DFT results

1. monoclinic sodium antimony disulfide (space group C2/c): G₀W₀@r2SCAN (with r2SCAN's spin-orbit coupling added) calculated G0W0+SOC direct band gap 1.72 eV, calculated ΔEg (direct minus fundamental, SOC-corrected G0W0) 0.00 eV